Simulation summary

1. amorphous InGaZnO4, Ga atom (bonded to 4 O; 3.82 Å from the defect) at an O vacancy holding one H (charge -1; as H on metal; the missing O was bonded to 3 In and 1 Ga; nearest metals In at 2.1 Å, In at 2.3 Å, Ga at 2.4 Å, In at 2.6 Å and Ga at 3.7 Å): DFT-r2SCAN (remark: not checked against measurements; a learned potential made the glass; metals trap two of the electrons, and in HSE06 such forms are almost never as stable as charge +1; without the cell's charged background, about 0.2 eV higher per unit of positive charge; with the core hole its sign may differ) initial-state contribution to the Ga 1s binding energy shift from the average over Ga atoms in the defect-free film 0.04 eV, initial-state ΔBE(Ga 1s) vs. the same atom without the defect -0.12 eV